DFT results

PBE gives Nb4MoCN4 (R3m, no. 160) (7.5 GPa) a D(E) averaged from about 0.2 eV below to about 0.2 eV above E_F of 0.447 states/eV per atom.